DFT results

According to MS-B86bl, wurtzite GaP [P6$_3$mc] (+1.5% biaxial strain in the (11-20) plane, other dimensions held) has a total energy per atom referenced to zero strain of 6.722 meV per atom and an average in-plane normal stress (+ tensile, − compressive) of 3.196 GPa.